Computed values

Calculations on TaV3 [Fm-3m] with LDA yield a formation energy per atom of 0.04 eV atom⁻¹.

With PBE, we obtain for trigonal Pt2Al3 [P-3m1, #164] a near-Fermi-level density of states (DOS, window half-width ≈ 0.2 eV) of 0.172 states/eV per atom.

With SevenNet-l3i5+D3(BJ) (machine-learned potential), we obtain for tetragonal ScYAl2N4 [P4mm, #99] an average volume per atom of 10.9 Å³ per atom.

With PBE, we obtain for rock-salt TiC [Fm-3m, #225] (+2.4% biaxial strain in (001), no Poisson relaxation) a near-Fermi-level density of states (DOS, window half-width ≈ 0.2 eV) of 0.154 states/eV per atom, an average vF of 5.622 10⁵ m/s, an elastic strain energy of 21.42 meV/atom and a half-trace of the in-plane stress tensor (compression negative) of 13.16 GPa.

Calculations on hcp La [P63/mmc] (-2.25% biaxial strain in the (10-10) plane) with r2SCAN yield a cell parameter along the c axis of 5.873 Å, a ρ_calc of 6.267 g/cm^3, an average nearest-neighbour interatomic distance of 3.664 Å, a minimum first-shell distance around La of 3.664 Å, a first-shell La bond distance (max.) of 3.842 Å and a lattice strain Δd/d0 of the (10-10) planes of 1.593 %. Measurements on unstrained La (phase not stated) find a density of 6.15 g/cm³ (293 K, one allotrope, not named).

With PBEsol, we obtain for zinc-blende AlAs [F-43m] (on the lattice of GaAs) an average nearest-neighbour interatomic distance of 2.453 Å and an Al-site bond length averaged over the 4 nearest neighbours of 2.453 Å.

Calculations on hexagonal Be [P63/mmc, #194] (+2.4% [0001] uniaxial strain) with r2SCAN (remark: doubtful) yield an electrical resistivity at 300 K of 3.5 uOhm cm. Experimentally, unstrained Be (P63/mmc) has a resistivity of 4 μΩ cm (298 K, conductivity).

With PBEsol, we obtain for trigonal Nb2ZrCN2 [P3m1, #156] a B0 of 302 GPa.